Computed values

[PBEsol] MgCdGa4O8 (F-43m), neutral Cd-on-Ga antisite, 28-atom cell (remark: doubtful: the moment doesn't fit the electron count, so bands are partly filled on this k-mesh): net spin moment of the cell = 0.764 μB, largest spin moment on one atom = 0.109 μB
[PBE] orthorhombic tantala (#65), nitrogen replacing oxygen (site 2 of 3), x_N = 20%: lattice constant a = 3.932 Å, lattice constant c = 3.902 Å, mean distance from the doped site to its 3 nearest neighbours = 2.098 Å, change in volume per atom = 2.656 %
[PBE] 1T-platinum diselenide, neutral antisite selenium on the platinum sublattice, in-plane strain: +1.5% biaxial, plane: (0001), cell size: 27 atoms, μ_Pt at the Pt-rich limit (remark: doubtful: it includes the strain energy of another functional's geometry): formation energy = 2.31 eV
[HSE06@PBE] beta-Ga2O3 (C2/m): computed smallest direct gap = 4.291 eV; vs expt.: smallest direct gap = 4.9 eV (β, ARPES)
[MACE-MPA-0 (machine-learned potential)] orthorhombic Fe₃CoB₄ (#44): volume = 7.8 Å³ per atom
[r2SCAN] triclinic Sn₃GeSi₈ (#1): electron effective mass = 0.27 electron masses
[CHGNet 0.3.0 (machine-learned potential)] triclinic TiV₂MoO₈ (#2): volume = 10.9 Å³ per atom
[SevenNet-0+D3(BJ) (machine-learned potential)] monoclinic TiSn₂Si₃O₁₂ (#3): transverse speed of sound in a polycrystal = 2.133 km/s, elastic Debye temperature = 284.5 K